Computed values

Q: What does PBEsol ΔSCF on r2SCAN+rVV10 geometries give for an Al atom (in CH2Al; bonded to C, and to 3 O of the surface) of the adsorbed product of the step O-AlMe2* → O-Al(CH2)* + CH4 (earlier: AlMe3 monomer binds at O-H and loses Me as CH4) on hydroxylated α-Al2O3(0001), with 15.3 bridging OH per nm² (coverage 0.73 per nm²) (remark: its lab check passed, but had no case like this; its calibration, in a metal, may not carry over; the product may have lower forms)?
A: The Al 2p3/2 binding energy (referenced to the vacuum level of the adsorbate-free surface, calibrated to one measured line) is 76.59 eV.

Task: estimate the r2SCAN ΔSCF on r2SCAN+rVV10 geometries result for a surface Al atom (bonded to 9 Al, and to Si of the adsorbate; 0.2 Å above the adsorbate-free surface's top heavy atom) beside reacted Si2Cl6 (split into Cl5Si2 (on Al) and Cl (on Al)) on bare Al(111) (coverage 0.91 per nm²) (remark: its lab check passed, but had no case like this; other products may be lower).
Answer: BE(Al 2p3/2) relative to the Fermi edge with single-line experimental calibration 72.57 eV, ΔBE(Al 2p3/2) vs. the substrate peak -0.08 eV, Al 2p3/2 CLS in the initial-state approximation, relative to the substrate peak -0.11 eV and ΔBE_final(Al 2p3/2) vs. substrate peak 0.03 eV